At the RPBE level, the (210) surface of LuIrGa in Pnma shows a RPBE activation energy for CO dissociation from the gas phase of 0.75 eV, a dissociation barrier of adsorbed CO (RPBE) of 2.32 eV, a RPBE transition-state energy for CO dissociation of 0.75 eV, a DFT-RPBE adsorption energy Ead of molecularly adsorbed CO of -1.57 eV and an E_ads(dissociated CO, adjacent fragments, RPBE) of -0.06 eV.